Simulation summary

DFT-PBEsol run on (101) surface of α-cristobalite SiO2 with 4.9 Q³ silanols/nm², band of the O-H stretch of hydrogen-bonded OH bonded to Si (the 2nd highest in wavenumber of 3 such; one mode per cell) at the reacting site after the step O-SiMe3* + Sn(NMe2)4 → O-Sn(NMe2)3* + SiMe3(NMe2) (earlier: SiMe3(NMe2) binds at O-H and loses NMe2 as HNMe2), 1.6 nm² cell (remark: the product may have lower forms) finished: mean length of the stretching bonds = 1.017 Å